DFT results

| crystal | space group | case | theory | result |
|---|---|---|---|---|
| Cd$_7$Sn$_2$ | P$\bar{3}$1m, No. 162 | - | GGA-PBEsol | DOS near E$_F$ (about ±0.2 eV) 0.324 states/eV per atom |
| Hf4AuGeC2 | P-6m2 | -1.5% biaxial strain in the (0001) plane | r2SCAN meta-GGA | DOS near E$_F$ (about ±0.2 eV) 0.435 states/eV per atom; strain energy per atom 7.525 meV atom⁻¹; ⟨σ$_∥$⟩ (tension positive) -5.041 GPa |
| α-tin(II) oxide | P4/nmm, No. 129 | - | MVS | DOS near E$_F$ (about ±0.2 eV) 0.044 states/eV per atom |
| Co$_3$GeSi | Cmcm, No. 63 | -2.4% biaxial strain in the (001) plane, other dimensions held | WC | DOS near E$_F$ (about ±0.2 eV) 0.597 states/eV per atom; spin polarization around the Fermi energy -9.56 %; largest local magnetic moment (spin contribution) 0.507 μB |
| SnSeHBr | R3m, No. 160 | - | DFT-LDA | DOS near E$_F$ (about ±0.2 eV) 0.547 states/eV per atom; mean Fermi velocity ⟨v$_F$⟩ 3.851 10⁵ m/s; c$_{11}$ -6.66 GPa; c$_{12}$ 123.2 GPa; c$_{13}$ 44.65 GPa; c$_{33}$ 85.16 GPa |
| SrNbF6 | Fm-3m | -3.6% uniaxial strain along [110], other dimensions held | r2SCAN meta-GGA | DOS near E$_F$ (about ±0.2 eV) 1.767 states/eV per atom; strain energy per atom 8.326 meV atom⁻¹; tension-positive uniaxial stress -3.174 GPa |
| HfCuGe | P6$_3$/mmc, No. 194 | - | r2SCAN meta-GGA | DOS near E$_F$ (about ±0.2 eV) 0.325 states/eV per atom |
| CoPdGeSi$_3$ | R3m, No. 160 | - | rVV10 | DOS near E$_F$ (about ±0.2 eV) 0.257 states/eV per atom |
| BiHf5N4 | C2/m | - | r2SCAN meta-GGA | DOS near E$_F$ (about ±0.2 eV) 0.402 states/eV per atom |
| KSmO$_2$ | R$\bar{3}$m, No. 166 | - | BEEF-vdW | DOS near E$_F$ (about ±0.2 eV) 1.165 states/eV per atom; mean Fermi velocity ⟨v$_F$⟩ 0.608 10⁵ m/s; spin polarization around the Fermi energy 100 %; largest local magnetic moment (spin contribution) 5.053 μB |
| Ni5PbGe | P4/mmm | on the lattice of Pt5PbGe | GGA-PBEsol | DOS near E$_F$ (about ±0.2 eV) 0.477 states/eV per atom; shear modulus (VRH average) 21.71 GPa; E$_{VRH}$ 53.14 GPa; c$_{11}$ 68.32 GPa; c$_{12}$ 26.46 GPa; c$_{13}$ 12.97 GPa |
| TiNi$_4$Al$_3$ | I4/mmm, No. 139 | on the lattice of TiNi4In3 | AM05 | DOS near E$_F$ (about ±0.2 eV) 0.514 states/eV per atom |
| Zr2Cu3AgSn4 | C222 | - | HLE17 | DOS near E$_F$ (about ±0.2 eV) 0.504 states/eV per atom |
| Co$_2$Cu$_4$AgMg | Pmm2, No. 25 | on the lattice of Co2Cu4AgAl | r2SCAN meta-GGA | DOS near E$_F$ (about ±0.2 eV) 0.398 states/eV per atom; spin polarization around the Fermi energy -34.75 %; largest local magnetic moment (spin contribution) 1.751 μB |
| Na$_2$Li$_2$RhO$_4$ | C2/m, No. 12 | - | GGA-PBEsol | DOS near E$_F$ (about ±0.2 eV) 0.388 states/eV per atom; spin polarization around the Fermi energy -88.87 %; largest local magnetic moment (spin contribution) 0.539 μB |
| TaPt | Pm$\bar{3}$m, No. 221 | - | HSE06 hybrid DFT | DOS near E$_F$ (about ±0.2 eV) 1.075 states/eV per atom; mean Fermi velocity ⟨v$_F$⟩ 5.104 10⁵ m/s |